In the lab, unstrained NbC0.5 (alloy, orthorhombic) shows a band gap of 0 eV (a metal, no gap). MS-B86bl predicts that beta-Nb2C (P-31m) (-1% uniaxial strain along [11-20]) has a calculated band-gap energy of 0.0 eV.

r²SCAN gives orthorhombic Al₂CuIr₂MnZr₂ (Fmm2) ((100)-plane biaxial strain: +2.25%) an electronic DOS in a window of about ±0.4 eV centered on the Fermi energy of 0.380 states/eV per atom, a strain energy Es of 14.62 meV per atom and a mean in-plane stress σ∥ (positive = tensile) of 6.659 GPa.

HSE06 predicts that rhombohedral zinc metatitanate (R32) has a configurational energy relative to the ordered R3̄ structure containing 25% unlike pairs of 48.47 meV per atom.

PET-OMat-S (machine-learned potential) gives tetragonal Ga₂Ni₃IrMn₂ (P4̄m2) a VRH shear modulus G of 66.27 GPa, a Young's modulus (Voigt–Reuss–Hill average) of 174.9 GPa, an elastic stiffness constant C11 of 233.7 GPa, an elastic stiffness constant C12 of 91.76 GPa, an elastic stiffness constant C13 of 151.5 GPa and an elastic stiffness constant C33 of 207.5 GPa.

PBEsol predicts that tetragonal AgScBa₂O₄ (P4/mmm) has a directionally averaged hole effective mass (harmonic mean) of 0.868 m_e, a VRH shear modulus G of 35.22 GPa, a Young's modulus (Voigt–Reuss–Hill average) of 93.74 GPa, an elastic stiffness constant C11 of 173.9 GPa and an elastic stiffness constant C12 of 50.79 GPa.

PET-OMat-S (machine-learned potential) gives cubic Fe₇Zr₄Ge₆ (Im3̄m) ((001)-plane biaxial strain: +4.5%) a volume per atom of 15 Å³ per atom.

PBEsol predicts that cubic GaInHf₆N (F4̄3m) has a volume per atom of 18 Å³ per atom.

In experiments on unstrained Al2Te3 (phase not stated), the band gap is 2.4 eV. revPBE0 gives tetragonal dialuminum tritelluride (I4₁md) (+2.4% axial strain in the [110] direction) a calculated band-gap energy of 3.1 eV.

r²SCAN gives rhombohedral Sb₂AsTe (R3̄m) an electronic DOS in a window of about ±0.4 eV centered on the Fermi energy of 0.553 states/eV per atom.

mBEEF gives rhombohedral Li₂SiTeO₆ (R3) an electron effective mass of 0.72 m_e.

r²SCAN gives monoclinic CoCaS₂O₈ (C2/m) (-0.5% axial strain in the [100] direction) a largest local magnetic moment (spin contribution) of 2.729 μB, a strain energy Es of 0.163 meV per atom and a uniaxial stress (+ tensile, − compressive) of -0.381 GPa.

HSE06 gives BaZrN2 (P4/nmm) (+3% uniaxial strain along [001]) a mean transverse strain ε_trans of -0.772 %.